Calculated properties

r2SCAN+rVV10 gives the reaction Hf-O + HF → Hf-F + H-O of one molecule with one Hf-O bond in a-HfO2 (at one 2.25 Å bond picked as typical, with the attacked Hf bonded to 7 O, and the leaving O to 4 Hf at angles of 94°, 102° and 125° to the bond, before the molecule comes) (remark: a learned potential made the glass) a Bader atomic charge Q of the attacked hafnium centre of 2.64 e and a Bader charge on the leaving O atom of -1.36 e.

r2SCAN+rVV10 gives the reaction Hf-O + H2O → Hf-OH + H-O of one molecule with one Hf-O bond in a-HfSiO4 (at one 1.98 Å bond picked as typical, with the attacked Hf bonded to 6 O, and the leaving O to 1 Si and 1 Hf at an angle of 134° to the bond, at the transition state) (remark: a learned potential made the glass; other bonds change too; the attacked bond doesn't fully break) a Bader atomic charge Q of the attacked hafnium centre of 2.72 e, a Bader charge on the leaving O atom of -1.43 e, a Bader charge on the O atom of the molecule of -1.30 e and a QTAIM charge of the transferred H atom of 0.64 e.